(2×2)-O/Ru(0001) (0.25 ML, hcp hollow), surface Ru atom (bonded to 9 Ru, and to C of the adsorbate; 1.2 Å below the adsorbate-free surface's top heavy atom; one of 2 alike) beside intact adsorbed MgCp2, coverage 0.99 per nm² | r2SCAN on r2SCAN+rVV10 geometries (remark: partly dissociated, with a bond stretched by over 18%) | Bader effective charge of ruthenium in the ground state: 0.03 e | net Bader charge of the core-ionized ruthenium atom, core-hole charge included: -0.24 e